Compound	Space group	Theory	Result
K1 Sc5 Se8	C2/m	r2SCAN+rVV10	energy separation between the two highest valence bands 0.00 eV
Al1 Au2 Ti1	P4/mmm	r2SCAN	unscreened Drude plasma energy 5.85 eV; lowest principal unscreened plasma frequency 4.90 eV; position of the lowest plasmon resonance 12.68 eV; solar-weighted absorptance of an optically thick sample 41 %; T_vis of a 10 nm film 21 %; hyperbolic bandwidth 0.00 eV
ordered Ba0.5Sr1.5NH	Cm	HSE06	calculated minimum direct band gap 2.55 eV; calculated band gap with SOC 2.45 eV
In2 Mg1 Ni2	P21/m	r2SCAN	CIE 1976 lightness 73; CIE 1976 a* coordinate -3; colour coordinate b* -2; C*_ab 4